vdW-DF2 run on Pt3ZrO in Pm-3m, using the Ti3ZrO cell parameters finished: bulk modulus = 209 GPa
SevenNet-0 (machine-learned potential) run on YNi4Ga2Al in R-3m finished: lowest optical phonon at the zone centre (negative if imaginary) = 72.97 cm⁻¹
r²SCAN run on TaMoIr2Co4 in Cmmm, +1.5% uniaxial deformation along [001] finished: density of states within about 0.2 eV of the Fermi level = 0.451 states/eV per atom, spin polarisation near the Fermi level = -36.39 %, largest spin moment on one atom = 0.888 μB
GGA-PBEsol run on Ti2PSn in P63/mmc finished: density of states within about 0.2 eV of the Fermi level = 0.800 states/eV per atom
EAM (force field) run on WPt5 in P-62m finished: volume = 15.7 Å³/atom
PBEsol+DMFT run on C5H10N2NiO8 in P-1, 4 GPa finished: largest lasting moment of a d shell in the paramagnet = 1.849 μB, largest instantaneous moment of a d shell = 1.891 μB
PET-MAD-S 1.6 (machine-learned potential) run on MgRuAl in Amm2 finished: volume = 14.9 Å³/atom
MVS run on Ca3SeTe2 in P-3m1, using the Ca3STe2 cell parameters finished: electron effective mass = 0.36 m_e
PET-OMat-S (machine-learned potential) run on Zn2VSe4 in I-4, +1.2% (001) biaxial strain finished: volume = 25.2 Å³/atom
r²SCAN run on Ga2AlAs3 in I-4m2, +2.4% (001) biaxial strain finished: energy relative to the unstrained cell = 9.391 meV/atom, mean in-plane stress, positive in tension = 2.721 GPa
HSEsol run on NaLaTi2O6 in P4/mmm, +1.6% uniaxial strain along [110] finished: theoretical band gap = 3.32 eV
OFR2 run on CaCu4As2 in P42/mnm, using the CaCu4P2 cell parameters finished: density of states within about 0.4 eV of the Fermi level = 0.213 states/eV per atom
HSE06+D3 run on Cd2Al2Se3Te2 in P-3m1 finished: theoretical smallest direct gap = 1.884 eV
GGA-PBEsol run on La2RhAl4Ge2 in I4/mmm finished: elastic constant C33 = 183.9 GPa, elastic constant C44 = 48.25 GPa, Poisson's ratio (Hill average) = 0.238, longitudinal speed of sound in a polycrystal = 5.266 km/s, transverse speed of sound in a polycrystal = 3.087 km/s, elastic Debye temperature = 373.0 K
r²SCAN run on ZnGa2AsPO7 in R3 finished: theoretical smallest direct gap = 3.361 eV
PET-OMat-S (machine-learned potential) run on Li3NiH6 in C2/m finished: volume = 7.8 Å³/atom
EAM (force field) run on Cu8AgAu in P2/m finished: bulk modulus = 123 GPa
GAM run on Sn2GeZnSe4 in Pm finished: electron effective mass = 0.43 m_e
MACE-MPA-0 (machine-learned potential) run on YSc4GaN6 in P3m1 finished: elastic constant C44 = 110.5 GPa, Poisson's ratio (Hill average) = 0.229, longitudinal speed of sound in a polycrystal = 8.299 km/s, transverse speed of sound in a polycrystal = 4.918 km/s, elastic Debye temperature = 714.4 K
HISS run on Sc6TeO4 in C2/m finished: density of states within about 0.4 eV of the Fermi level = 0.277 states/eV per atom
PBEsol+DMFT run on TaV2 in Cmmm, +1.6% uniaxial deformation along [100] finished: largest lasting moment of a d shell in the paramagnet = 0.435 μB, largest instantaneous moment of a d shell = 1.928 μB, mass enhancement of the quasiparticles = 1.312
r²SCAN run on ordered Hg0.5Cd0.5S0.5Te0.5 in R3m finished: lowest optical phonon at the zone centre (negative if imaginary) = 20.92 cm⁻¹
HSE run on Cd5ZnSTe5 in P3m1 finished: electron effective mass = 0.13 m_e
r2SCAN+SOC run on Mg6Ir2Ag in P-3m1 finished: density of states within about 0.2 eV of the Fermi level = 0.401 states/eV per atom
DFT-LDA run on BaNiSn2 in Cmcm finished: density of states within about 0.2 eV of the Fermi level = 0.585 states/eV per atom
DFT-LDA run on CeCu3B in Pm-3m, on the lattice of CeRh3B finished: spin polarisation near the Fermi level = 77.83 %
GGA-PBEsol run on CsNa2PO4 in I-42m, using the CsNa2VO4 cell parameters finished: bulk modulus = 35 GPa
rev-vdW-DF2 run on In3Se4 in R-3m finished: volume = 25.6 Å³/atom
r²SCAN run on CV2 in P-3m1 finished: lattice constant a = 2.880 Å, lattice constant c = 4.504 Å, density = 5.847 g/cm³, mean distance to the nearest neighbour = 2.021 Å [measured: a = 2.906, c = 4.597 Å (Mo2C type, pseudohexagonal), density = 5.75 g/cm³ (Mo2C type, x-ray)]
DD-RSH-CAM run on CrAlF6 in P4/mmm, parallel spin configuration finished: magnetic moment = 0.38 μB/atom
GGA-PBEsol run on Zr4PtIn3 in P4/mmm finished: lowest optical phonon at the zone centre (negative if imaginary) = 52.87 cm⁻¹
SevenNet-l3i5 (machine-learned potential) run on ordered Ca3Sn0.5Si0.5O in P4/mmm (remark: without LO-TO splitting) finished: highest zone-center phonon = 306 cm-1